Simulation summary

Compound  Case  Theory  Result
Sn_n cluster (n = 3) on a clean wurtzite ZnO(10-10) slab  lowest-energy structure lying parallel to the surface  r²SCAN+rVV10  shortest Sn-Sn distance in the cluster 2.85 Å; d_min to surface O 2.21 Å; cluster charge by Bader (QTAIM) partitioning 1.32 e; cluster-projected net spin moment, Hirshfeld scheme 0.0 Bohr magnetons; binding energy of the cluster to the surface, relative to the free cluster in the same frozen geometry (positive if bound) 4.92 eV
6-atom Sn cluster on the Ir(111) surface  lowest-energy structure lying parallel to the surface  r²SCAN+rVV10  shortest Sn-Sn distance in the cluster 3.07 Å; d_min to surface Ir 2.61 Å; cluster charge by Bader (QTAIM) partitioning 3.14 e; cluster-projected net spin moment, Hirshfeld scheme 0.0 Bohr magnetons; binding energy of the cluster to the surface, relative to the free cluster in the same frozen geometry (positive if bound) 19.60 eV